First-principles data

PET-OMat-S (machine-learned potential) predicts that MoGeSi (Cmmm) has a bulk modulus of 177 GPa.
r2SCAN meta-GGA gives Be2RuH6 (Fm-3m) (remark: without LO-TO splitting) a highest optical phonon frequency at Γ of 2281 1/cm.